Computed values

[r2SCAN+rVV10 with dielectric-dependent hybrid r2SCAN band edges] tetragonal CdZnTe2(100) [zincblende (110)] grown on chalcopyrite AgInTe2(110) (remark: not checked against measurements): valence band discontinuity ΔEv (positive if higher in CdZnTe2) = -0.27 eV, conduction band discontinuity ΔEc (positive if higher in CdZnTe2) = 0.62 eV
[r2SCAN+rVV10] P-6m2 WN(10-12) on Fd-3m C(100): smallest cross-interface atomic separation = 2.01 Å
[r2SCAN] interface of CoSi2(001) on Si(001), with half a plane of Co (remark: an idealized interface; this method failed its lab check): Schottky barrier height for electrons = 0.59 eV, Schottky barrier height to p-type material, φBp = 0.19 eV
[r2SCAN+rVV10 with HSE06 band edges] monoclinic B4C(010) grown on rhombohedral Ca2AsI(10-14): valence band discontinuity ΔEv (positive if higher in B4C) = -0.74 eV, conduction band discontinuity ΔEc (positive if higher in B4C) = 0.94 eV
[r2SCAN+rVV10 with HSE06 band edges] body-centered cubic Na(110)/bixbyite Gd2O3(110) Schottky contact (remark: this method failed a lab check: a barrier's change between two metals on one substrate; 4f levels left out): ΦBn = 1.21 eV, ΦBp = 4.18 eV
[r2SCAN+rVV10 with HSE06 band edges] Fm-3m Rh2P(110) on Amm2 BaTiO3(010) (remark: this method failed a lab check: a barrier's change between two metals on one substrate): ΦBn = 0.53 eV, ΦBp = 2.98 eV
[r2SCAN] TiPdGe on a Si(111) substrate: interfacial energy γ = 0.30 J/m^2
[r2SCAN+rVV10] Fm-3m CaS(100) on R-3m SmSI(0001): work of separation = 0.25 J/m^2, smallest cross-interface atomic separation = 3.44 Å, interfacial dipole = 0.21 eV
[r2SCAN+rVV10 with HSE06 band edges] tetragonal AgGaS2(101) grown on cubic Ge(110): valence band discontinuity ΔEv (positive if higher in AgGaS2) = -1.58 eV, conduction band discontinuity ΔEc (positive if higher in AgGaS2) = 0.02 eV
[r2SCAN] TiSi2 on a Si(100) substrate, with N segregation: interfacial energy γ = 1.24 J/m^2
[r2SCAN] SrSi on a 4H-SiC(000-1) substrate: interfacial energy γ = 1.92 J/m^2
[r2SCAN] largely disordered Ba3Pt on amorphous HfO2 with 2 O/nm² between them (remark: a learned potential made the glass; this method failed its lab check): EWF = 3.352 eV
[r2SCAN+rVV10 with HSE06 band edges] rutile-type IrO2(100)/cubic BeSe(110) Schottky contact (remark: this method failed a lab check: a barrier's change between two metals on one substrate): ΦBn = 2.28 eV, ΦBp = 1.06 eV
[r2SCAN with HSE06 band edges] MoNi4 on β-Ga2O3(001) (remark: this method failed its lab check): ΦBn = 0.49 eV, ΦBp = 3.70 eV
[r2SCAN+rVV10 with HSE06 band edges] cubic AlP(111)A grown on hexagonal Si3N4(0001): valence band discontinuity ΔEv (positive if higher in AlP) = 0.13 eV, conduction band discontinuity ΔEc (positive if higher in AlP) = -3.39 eV
[r2SCAN+rVV10] Fm-3m Ir(100) on P-4m2 InGaP2(112) [zincblende (110)] (remark: this method failed a lab check: work of separation): work of separation = 3.96 J/m^2
[r2SCAN] NbY on amorphous SiO2 (remark: a learned potential made the glass): EWF = 3.122 eV, work function of the metal surface exposed by separating the interface = 2.888 eV, unrelaxed Wad = 2.930 J/m^2
[r2SCAN+rVV10] trigonal Ca(OH)2(0001)/cubic TiC(100) (remark: this method missed its lab check): out-of-plane static dielectric constant of the film = 4.31
[HSE06+SOC] In0.125Al0.0625Ga0.8125As/In0.1875Ga0.8125As0.5625Sb0.4375 heterostructure on InP(001): conduction band discontinuity ΔEc (positive if higher in In0.1875Ga0.8125As0.5625Sb0.4375) = 0.134 eV, valence band discontinuity ΔEv (positive if higher in In0.125Al0.0625Ga0.8125As) = -0.278 eV, computed Eg(In0.125Al0.0625Ga0.8125As) = 0.720 eV, computed Eg(In0.1875Ga0.8125As0.5625Sb0.4375) = 0.576 eV
[r2SCAN with hybrid band edges] amorphous Nb0.6Si0.4O2.3 on 4H-SiC (remark: a learned potential made the glass; this method failed a lab check: barrier for electrons): conduction-edge offset (barrier for electrons) = 0.343 eV
[r2SCAN with HSE06 band edges] NbO on a diamond(110) substrate (remark: this method failed its lab check): ΦBn = 4.14 eV, ΦBp = 1.16 eV
[r2SCAN+rVV10 with HSE06 band edges] vertical W0.25Mo0.75Se2/MoSSe heterostructure of monolayers (remark: this method failed a lab check: barrier for holes): valence band discontinuity ΔEv (positive if higher in MoSSe) = -0.072 eV
[r2SCAN with HSE06 band edges] Re3Ti–amorphous HfO2 interface (remark: a learned potential made the glass; doubtful): ΦBp = 4.027 eV
[r2SCAN with HSE06 band edges] K on Ga2AsSb(001) (remark: this method failed a lab check: a barrier's change between two contacts on one III–V crystal; this method failed a lab check: a barrier's change between two nitrides or other such compounds on Si or Ge): ΦBn = -0.21 eV, ΦBp = 0.62 eV
[r2SCAN+rVV10] LiNbO3(11−20)/Pt(111) interface (remark: this method failed a lab check: a work of adhesion's change between two substrates): work of separation = 1.23 J/m^2, min(W_sep, 2γ_metal) = 1.23 J/m^2, θc = 114 degrees
[dielectric-dependent PBE0] amorphous ScTaO4 on monolayer MoS2 (remark: a learned potential made the glass; this method failed its lab check): computed Eg (insulator) = 5.748 eV
[r2SCAN+rVV10] cubic VN(100)/tetragonal FeGa3(001): smallest cross-interface atomic separation = 2.14 Å, interfacial dipole = -0.43 eV
[r2SCAN+rVV10] tetragonal Zr3GeO8(001)/tetragonal WSi2(001) (remark: this method missed its lab check): zero-frequency relative permittivity of the film's bulk crystal in the out-of-plane direction = 15.7, optical dielectric constant of the film's bulk crystal along the film normal = 4.56
[r2SCAN] WRh3 on GaN(0001): interfacial energy γ = 1.46 J/m^2
[HSE06+SOC] Al0.3125Ga0.6875As0.1875Sb0.8125/MgTe0.5625S0.4375 heterostructure on GaSb(110) (remark: this method failed a lab check: barrier for electrons): conduction band discontinuity ΔEc (positive if higher in MgTe0.5625S0.4375) = 0.446 eV
[r2SCAN with HSE06 band edges] Ag3Sb–amorphous Al2O3 interface (remark: a learned potential made the glass; doubtful): ΦBp = 3.918 eV
[r2SCAN+rVV10 with HSE06 band edges] tetragonal CdGeAs2(100) grown on cubic CdS(100), fit 2 (remark: not checked against measurements): valence band discontinuity ΔEv (positive if higher in CdGeAs2) = 1.19 eV, conduction band discontinuity ΔEc (positive if higher in CdGeAs2) = -0.47 eV